Crystal; Symmetry; System; Theory; Calculated energy gap [eV]; expt.
Kr (krypton); P6_3/mmc; at 4 GPa; HSE06+D3; 9.02; Kr (solid) at ambient pressure: band gap 11.6 eV (ionization to conduction band bottom)
Pb5CdS6; P-3m1; at 2 GPa; PBE0-1/3; 1.81; -